Computed values

Crystal; System; Theory; Result
[MoCl2(OH)(H2O)3] in water; octahedral, quartet; B3LYP-D4/C-PCM with 12 explicit outer waters; "average molybdenum–chlorine bond length 2.475 Å; mean Mo–O(hydroxo) distance 2.074 Å; d_avg(Mo–OH₂) 2.166 Å; nHB donated to outer-shell waters 6; number of hydrogen bonds accepted from outer-sphere water molecules 5"
aqueous [MoCl4(H2O)2]; octahedral, triplet; B3LYP-D4/C-PCM with 12 explicit outer waters; "average molybdenum–chlorine bond length 2.383 Å; d_avg(Mo–OH₂) 2.083 Å; nHB donated to outer-shell waters 4; number of hydrogen bonds accepted from outer-sphere water molecules 2"